Simulation summary

dissociation of an isolated HNCO molecule into NCO and H⁻ upon capture of a free electron, parent molecule: isocyanic acid
functional: CCSD(T)//ωB97X-D3(BJ)
remark: not checked against measurements
thermochemical threshold energy at 0 K: 4.00 eV

gas-phase ligand-exchange reaction ZnCl2 + AlH(CH3)2 → ZnHCl + Al(CH3)2Cl
functional: r2SCAN-D4//ωB97X-D3(BJ)
remark: not checked against measurements
reaction enthalpy at 298 K: -67.1 kJ/mol

bond scission of adsorbed Al(C2H5)3F that gives Al(C2H5)2F* and C2H5* on the Al-terminated (110) surface of Al3Ta
functional: rev-vdW-DF2
remark: this method puts whole depositions too far uphill
reaction energy (each species adsorbed separately): -0.45 eV

polar o-HfO2 co-doped on the cation sublattice with Ga (12.5%) and Nb (12.5%), stress-free, one quasi-random Hf24Ga4Nb4O64 cell, single domain, axis 1 the long one and 3 along the polarization as counted from fluorite
functional: DFT (PBEsol)
remark: not checked against measurements; functionals disagree widely
piezoelectric constant e33: -1.75 C/m²

isolated Se⁰–Te⁰ atom pair, lowest electronic state found, classical scattering by the repulsive part of the potential, by centre-of-mass energy
functional: scalar-relativistic CCSD(T)
remark: not checked against measurements
momentum-transfer cross section (at 100 eV): 5.04 Å²
momentum-transfer cross section (at 300 eV): 3.15 Å²

Hf_Nb in NbSi2(10-12) (Si-terminated, site depth 4.1 Å)
functional: rev-vdW-DF2
remark: this method missed its lab check on pure metals
substitution energy (Hf taken from solid Hf, Nb returned to solid Nb): 0.23 eV

decomposition of adsorbed SiF2(CH3)2 to adsorbed SiF2CH3 and adsorbed CH3 on the Mo(110) surface
functional: harmonic transition-state theory on RPBE//rev-vdW-DF2
remark: DFT didn't follow the whole path; the reactant is unbound in this method, so this means little
log10 of the forward rate constant in s⁻¹ (200 °C): -0.4
log10 of the forward rate constant in s⁻¹ (300 °C): 1.6
log10 of the forward rate constant in s⁻¹ (400 °C): 2.9

Co_3 on bare Si(100)-p(2×2) with tilted (buckled) dimers, lowest form found, unreacted with the surface
functional: rev-vdW-DF2
remark: the same calculation in r2SCAN+rVV10 missed its lab check; an atom lies within the surface; rests on an intact structure that is metastable against reacting with the surface
binding energy per atom against isolated adatoms (positive if bound): -0.05 eV
energy to detach one atom as an isolated adatom: -0.01 eV
energy per atom relative to the bulk metal: 0.89 eV
binding energy per atom against free atoms (positive if bound): 4.28 eV